Calculated properties

Compound & Symmetry & Case & Functional & Remark & Specific surface energy [J m-2] \\
\hline
hexagonal NbRaO$_{3}$ & No. 194 & (11-20) surface & r2SCAN+rVV10 & - & 1.33 \\
Y5Si4 & Pnma & (101) surface & DFT-LDA & - & 1.39 \\
orthorhombic Zn$_{3}$AsTe$_{2}$ & No. 44 & (301) surface & r2SCAN+rVV10 & - & 0.36 \\
hexagonal PbTi$_{3}$C$_{2}$ & No. 194 & (0001) surface & r²SCAN & - & 1.32 \\
triclinic Nb$_{3}$AlCu$_{11}$GdO$_{16}$ & No. 1 & (011) surface & r²SCAN & may be polar & 0.57 \\
MgAl2GeAs4 & Pmn21 & (010) surface & r2SCAN+rVV10 & - & 0.75 \\
orthorhombic GdBaO$_{2}$F & No. 74 & (010) surface & r²SCAN & - & 0.80 \\
double perovskite InNaCs$_{2}$Cl$_{6}$ & - & (331) surface & r2SCAN+rVV10 & - & 0.37 \\